DFT results

LaPt2ScZn (space group #119), +3% biaxial strain in (001), no Poisson relaxation by HSE06 (remark: without LO-TO splitting) → highest Γ-point phonon frequency 220 cm⁻¹
AlBaPtSn2 (space group #44) by MACE-MPA-0 (machine-learned potential) (remark: without LO-TO splitting) → highest Γ-point phonon frequency 220 cm⁻¹